- a single Ta adatom at a B step (with a triangular microfacet) of Hf(0001): r2SCAN+rVV10 (remark: the adatom is metastable, as it's lower once it enters or rearranges the surface; the slab's magnetism may be an artefact) ΔE(terrace → step foot) -1.253 eV
- single Sb adatom at a close-packed step on vicinal Al(100): GGA-PBEsol ΔE(terrace → step foot) -0.063 eV